First-principles data

* (001)-oriented orthorhombic Ti₂NbAl surface: DFT (r2SCAN) (remark: on (001), next to Nb and Ti) barrier to splitting adsorbed H2O in r2SCAN 0.19 eV, transition-state energy for splitting H2O in r2SCAN -0.7 eV, energy of H2O's fragments side by side in r2SCAN -3.87 eV
* A15 Nb3Ge (Pm-3n), (211) surface: DFT (r2SCAN) (remark: on (211), next to Nb) barrier to splitting adsorbed H2O in r2SCAN 0.36 eV, energy of H2O's fragments side by side in r2SCAN -2.86 eV, transition-state energy for splitting H2O in r2SCAN -0.64 eV
* MnZn15 (P-6m2), (0001) surface: DFT (r2SCAN) (remark: on the first side of (0001), next to Zn) barrier to splitting adsorbed H2O in r2SCAN 1.25 eV, barrier to splitting gaseous H2O in r2SCAN 1.05 eV, energy of H2O's fragments side by side in r2SCAN 0.08 eV, transition-state energy for splitting H2O in r2SCAN 1.05 eV
* (110)-oriented full-Heusler Ru₂TiSi surface: DFT (r2SCAN) (remark: on (110), O next to Ti, H to Ru and Ti) barrier to splitting adsorbed H2O in r2SCAN 0.41 eV, transition-state energy for splitting H2O in r2SCAN -0.53 eV
* (103)-oriented HfTi₂N₃ surface (Immm): DFT (r2SCAN) (remark: on (103), O next to Hf, H to Hf and N) barrier to splitting adsorbed H2O in r2SCAN 0.18 eV, transition-state energy for splitting H2O in r2SCAN -0.57 eV
* (10-110)-oriented Ti₅CN₄ surface (R-3m): DFT (r2SCAN) (remark: on (1 0 −1 10), O next to Ti, H to N and Ti) barrier to splitting adsorbed H2O in r2SCAN 0.41 eV, transition-state energy for splitting H2O in r2SCAN -0.195 eV
* (210)-oriented WNiB surface (Pnma): DFT (r2SCAN) (remark: on (210), O next to W, H to B, Ni and W) barrier to splitting adsorbed H2O in r2SCAN 0.78 eV, transition-state energy for splitting H2O in r2SCAN -0.262 eV
* (0001)-oriented Pd₁₂PtCu₆ surface (R-3): DFT (r2SCAN) (remark: on (0001), O next to Cu and Pd, H to Pd) barrier to splitting adsorbed H2O in r2SCAN 0.97 eV, barrier to splitting gaseous H2O in r2SCAN 0.51 eV, transition-state energy for splitting H2O in r2SCAN 0.512 eV